Computed values

## BaTe2 (Pnma), (001) surface, ending in Te over Ba
r2SCAN+rVV10 results
out-of-plane displacement of outer tellurium atoms (positive away from the slab centre): 0.04 Å

## Ge₂TeSe (Pm), (010) surface, outermost layer a half-occupied layer of GeTe, subsurface GeSe
r2SCAN+rVV10 results
out-of-plane displacement of outer germanium atoms (positive away from the slab centre): -0.42 Å
out-of-plane displacement of outer tellurium atoms (positive away from the slab centre): 0.11 Å

## Ir₂La₃ (R-3), (0001) surface, outermost layer a half-occupied layer of La, subsurface 3 La
r²SCAN results
out-of-plane displacement of outer lanthanum atoms (positive away from the slab centre): 0.03 Å

## SnEu (Cmcm), (110) surface, outermost layer Eu, subsurface Sn
r²SCAN results
out-of-plane displacement of outer europium atoms (positive away from the slab centre): -0.25 Å

## IrSbP (P21/c), (010) surface, ending in P over Sb
r²SCAN results
out-of-plane displacement of outer phosphorus atoms (positive away from the slab centre): 0.00 Å

## InMg₂Sc₃ (P-3m1), (10-10) surface, outermost layer ScMg, subsurface ScIn
r²SCAN results
out-of-plane displacement of outer magnesium atoms (positive away from the slab centre): 0.00 Å
out-of-plane displacement of outer scandium atoms (positive away from the slab centre): -0.21 Å

## MnNdGeH (P4/nmm), (102) surface, outermost layer MnH, subsurface Ge
r²SCAN results
out-of-plane displacement of outer manganese atoms (positive away from the slab centre): -0.12 Å
out-of-plane displacement of outer hydrogen atoms (positive away from the slab centre): 0.10 Å

## CaMoO4 (I41/amd), (100) surface, ending in O over CaMoO2
r²SCAN results
out-of-plane displacement of outer oxygen atoms (positive away from the slab centre): -0.06 Å

## orthorhombic Sr2Si (Pnma), (100) surface, ending in Sr over Sr and 2 Si
r²SCAN results
out-of-plane displacement of outer strontium atoms (positive away from the slab centre): -0.36 Å

## InAuTi (F-43m), (100) surface, outermost layer a half-occupied layer of Au, subsurface TiIn
r²SCAN results
out-of-plane displacement of outer gold atoms (positive away from the slab centre): -0.31 Å

## Fe₂TeO₆ (P4₂/mnm), (110) surface, outermost layer 3 O, subsurface Fe₄Te₂O₆
r2SCAN+U results
out-of-plane displacement of outer oxygen atoms (positive away from the slab centre): 0.03 Å

## FeMoV₄ (P4/mmm), (100) surface, outermost layer a half-occupied layer of V₂Mo, subsurface V₂Fe
r²SCAN results
out-of-plane displacement of outer vanadium atoms (positive away from the slab centre): -0.14 Å
out-of-plane displacement of outer molybdenum atoms (positive away from the slab centre): -0.08 Å

## HfGe (Fm-3m), (110) surface, outermost layer HfGe, subsurface HfGe
r²SCAN results
out-of-plane displacement of outer hafnium atoms (positive away from the slab centre): -0.26 Å
out-of-plane displacement of outer germanium atoms (positive away from the slab centre): 0.24 Å

## SnHgTl₂Se₄ (I-42m), (110) surface, outermost layer a half-occupied layer of Tl, subsurface Se
r2SCAN+rVV10 results
out-of-plane displacement of outer thallium atoms (positive away from the slab centre): -0.36 Å

## Sn₃Te₂S (Immm), (011) surface, outermost layer a half-occupied layer of Sn, subsurface Te, Sn and S
r2SCAN+rVV10 results
out-of-plane displacement of outer tin atoms (positive away from the slab centre): -0.58 Å

## MnPS₃ (C2/m), (011) surface, outermost layer a half-occupied layer of S, subsurface a half-occupied layer of S, MnP, a half-occupied layer of S and 2 S
r2SCAN+rVV10 results
out-of-plane displacement of outer sulfur atoms (positive away from the slab centre): -0.03 Å